Simulation summary

[r2SCAN+SOC] BaLaTe2 (barium lanthanum telluride) (space group R-3m), (10-10) facet, 8.0 Å slab (remark: doubtful: it includes the strain energy of another functional's geometry): surface energy = 0.8 J/m2
[SOGGA] (100)-oriented Sr2CuGe2O7 surface (space group P-42_1m), 8.3 Å slab: largest spin moment on one atom = 0.513 μB